DFT results

| crystal | space group | case | experiment | method | result |
|---|---|---|---|---|---|
| Zn3GaN4 | P-43m | - | - | DFT (PBEsol) | average DOS within approximately ±0.4 eV of the Fermi level 0.599 states/eV per atom; Hill shear modulus 42.94 GPa; aggregate Young's modulus Y (VRH) 118.0 GPa; max. Γ phonon freq. (computed cell) 604.4 cm-1; mixing energy relative to ZnN and GaN in the F-43m structure 9.922 meV/atom; polycrystalline Poisson's ratio ν (Hill average) 0.374 |
| CuAu-I-type MnPd | - | uniaxial strain ε = +3% along [001] | unstrained MnPd (CuAuI type, P4/mmm): ordered moment 4.4 μB (for Mn, 298 K, neutron diffraction) | HSE06 hybrid DFT | average DOS within approximately ±0.4 eV of the Fermi level 0.245 states/eV per atom; max. Γ phonon freq. (computed cell) 209.4 cm-1; highest spin magnetic moment among all atomic sites 4.524 μB; strain energy 4.173 meV/atom; uniaxial stress (tension positive) 2.857 GPa |